Calculations on Zr2C3 (Cmcm) with GGA-PBEsol yield a minimum optical phonon frequency ω_min at the Γ point (imaginary modes negative) of -456.1 cm-1.

Calculations on TaNbO (P4mm) with HSE06+D3(BJ) yield a minimum optical phonon frequency ω_min at the Γ point (imaginary modes negative) of 74.90 cm-1.

With rVV10, we obtain for C28H30O2S2 (P-1) (pressurized to 2 GPa) (remark: doubtful: the cell isn't fully relaxed) a minimum optical phonon frequency ω_min at the Γ point (imaginary modes negative) of 45.49 cm-1.

With rVV10, we obtain for C7H10O5 (P21) (at 6 GPa) a minimum optical phonon frequency ω_min at the Γ point (imaginary modes negative) of 63.53 cm-1.

With GGA-PBEsol, we obtain for MoB4 (Immm) a minimum optical phonon frequency ω_min at the Γ point (imaginary modes negative) of 332.9 cm-1.

Calculations on MnZr3O (Cmcm) with GGA-PBEsol yield a minimum optical phonon frequency ω_min at the Γ point (imaginary modes negative) of 108.2 cm-1.

With PET-OMat-S (machine-learned potential), we obtain for TaHf5O12 (C2/m) a minimum optical phonon frequency ω_min at the Γ point (imaginary modes negative) of 69.26 cm-1.

Calculations on In4C2SSe (I-4) with PET-OMat-S+D3(BJ) (machine-learned potential) yield a minimum optical phonon frequency ω_min at the Γ point (imaginary modes negative) of 62.44 cm-1.